According to r²SCAN+D3(BJ)-ATM, a neutral Zn-site vacancy (next to 4 S) in Zn₂Cd₂S₃Se in P2 (32-atom cell, from the pure elements) (remark: doubtful) has a defect formation energy of 4.35 eV.
According to hybrid DFT (HSE06), a Sc-for-Cd substitution in CdAs₂ (cadmium arsenide) in I4₁22 (1 in 8) (remark: doubtful: it includes the strain energy of another functional's geometry) has a substitution energy of -0.66 eV.
At the hybrid DFT (HSE06) level, a C-for-O substitution in Ba₄In₂O (barium indium oxide) in P2₁/m (1 in 4) shows a substitution energy of 7.60 eV.
At the hybrid DFT (HSE06) level, Co2Rh3PtNi2 in Cm shows a calculated band gap of 0.00 eV.